Calculated properties

PBEsol (partly with r2SCAN force constants) + T-matrix and Boltzmann transport gives a lanthanum-for-silicon substitution in 4H-silicon carbide (P6_3mc) (4H polytype, quasi-cubic (k) Si site, charge -1, no free-carrier scattering, 1e20 defects/cm³, averaged over directions) (remark: the same calculation in r2SCAN missed its lab check on dopants that give free carriers; the defect's scattering is probably a little low; from a small supercell, whose images affect the defect strongly) a lattice thermal conductivity at 300 K with a boundary scattering length of 20 nm of 24.2 W/(m·K), a lattice thermal conductivity at 300 K with a boundary scattering length of 100 nm of 50.1 W/(m·K) and a lattice thermal conductivity at 300 K with a boundary scattering length of 1000 nm of 75.5 W/(m·K).

r2SCAN + T-matrix and Boltzmann transport gives a cerium-for-aluminum substitution in wurtzite aluminum nitride (P6_3mc) (charge +1, no free-carrier scattering, averaged over directions) (remark: this method missed its lab check on dopants that give free carriers; the defect's scattering is probably a little low) a lattice thermal conductivity (LTC) with 1 × 10^17 defects/cm^3 at T = 300 K of 340 W/(m·K), a k_L (300 K, defect conc. 1e18 cm⁻³) of 318 W/(m·K), a phonon contribution to the thermal conductivity at 300 K with 1 × 10¹⁹ defects per cm³ of 246 W/(m·K), a lattice thermal conductivity (LTC) with 1 × 10^20 defects/cm^3 at T = 300 K of 109 W/(m·K) and a phonon thermal conductivity at 300 K and a defect density of 1 × 10²¹ cm⁻³ of 27.4 W/(m·K).

PBEsol (partly with r2SCAN force constants) + T-matrix and Boltzmann transport predicts that lithium at an interstitial site in indium gallium zinc oxide (R3m) (ordered model, charge +1, no free-carrier scattering, averaged over directions) (remark: the same calculation in r2SCAN missed its lab check on dopants that give free carriers; the defect's scattering is probably a little low; the real, disordered material conducts heat much less well) has a lattice thermal conductivity (LTC) with 1 × 10^17 defects/cm^3 at T = 300 K of 23.2 W/(m·K), a k_L (300 K, defect conc. 1e18 cm⁻³) of 23.2 W/(m·K), a phonon contribution to the thermal conductivity at 300 K with 1 × 10¹⁹ defects per cm³ of 22.8 W/(m·K), a lattice thermal conductivity (LTC) with 1 × 10^20 defects/cm^3 at T = 300 K of 20.5 W/(m·K) and a phonon thermal conductivity at 300 K and a defect density of 1 × 10²¹ cm⁻³ of 13.9 W/(m·K).